monoclinic CaSb2F12 [C2], two-dimensional structure, 2-layer / r²SCAN+D3(BJ) (remark: doubtful) / hole mass (harmonic mean over directions) 5.441 m_e
monoclinic BaSnNb2O8 [C2/m], (100) slab, 13.5 Å thick film / r2SCAN / surface energy 1.66 J/m2
tetragonal ScFe4Ga4Al4 [I4/mmm] / PBEsol / elastic constant C13 67.83 GPa / elastic constant C33 282.0 GPa / elastic constant C44 74.14 GPa / largest spin moment on one atom 1.394 μB / Poisson's ratio (Hill average) 0.239
triclinic InAl3P3As [P1], substitutional germanium on the aluminum site (site 2 of 3), 1 of 12 replaced / PBEsol / substitution energy 1.82 eV